Computed values

r2SCAN+rVV10 run on In2CuSe3I (No. 1) finished: atomic volume = 28.3 Å^3/atom
r2SCAN run on CsCaAuHg3 (P3m1) finished: atomic volume = 31.6 Å^3/atom
r2SCAN+rVV10 run on AlNaCs2As2 (No. 72) finished: atomic volume = 30.4 Å^3/atom
r2SCAN run on Al2GaRu2 (No. 139) finished: atomic volume = 13.6 Å^3/atom